When tetragonal Au3NiLa2Ge4 (P-4m2, No. 115) is calculated with r2SCAN meta-GGA, the density of states at the Fermi energy including spin-orbit interaction is 0.46 per eV per atom.
We ran r2SCAN meta-GGA on triclinic Pa3Eu4O12 (P1, No. 1) and found that its density of states at the Fermi energy including spin-orbit interaction is 0.77 per eV per atom.
When cubic SnIrCoMn (F-43m, No. 216) is calculated with r2SCAN meta-GGA, the density of states at the Fermi energy including spin-orbit interaction is 0.30 per eV per atom.
When orthorhombic PtPd3Y4 (Pmm2, No. 25) is calculated with r2SCAN meta-GGA, the density of states at the Fermi energy including spin-orbit interaction is 0.65 per eV per atom.